Calculated properties

Q: What does PBE0-D3(BJ)//ωB97X-D3(BJ) give for the gas-phase dissociative ionization e⁻ + MoMe(CO) → MoMe + CO⁺ + 2 e⁻ (remark: not checked against measurements)?
A: The thermochemical threshold energy at 0 K is 15.04 eV.

Q: What does CCSD(T)//ωB97X-D3(BJ) give for the gas-phase dissociative ionization e⁻ + GaH(NEtMe) → Ga(NEtMe) + H⁺ + 2 e⁻ (remark: not checked against measurements)?
A: The thermochemical threshold energy at 0 K is 14.89 eV.

Q: What does CCSD(T)//ωB97X-D3(BJ) give for the gas-phase dissociative ionization e⁻ + Mg(SMe)2 → Mg(SMe) + SMe⁺ + 2 e⁻ (remark: not checked against measurements)?
A: The thermochemical threshold energy at 0 K is 12.45 eV.

Q: What does ωB97M-V//ωB97X-D3(BJ) give for the Nb(NH2)⁺ + NH2⁻ channel in the electron-impact ion-pair dissociation of gas-phase Nb(NH2)2 (remark: not checked against measurements)?
A: The thermochemical threshold energy at 0 K is 9.78 eV.